Computed values

1. KTaO2F [P3121]: DFT (r2SCAN) width of the clear window above the lowest plasmon 2.93 eV, width of the hyperbolic range of photon energy 0.00 eV, chroma C* 63, lightness L* 72, redness a* 4, yellowness b* 63
2. rock-salt ZrN [Fm-3m]: r²SCAN+rVV10 width of the clear window above the lowest plasmon 0.32 eV, width of the hyperbolic range of photon energy 0.00 eV, chroma C* 8, lightness L* 97, redness a* -2, yellowness b* 8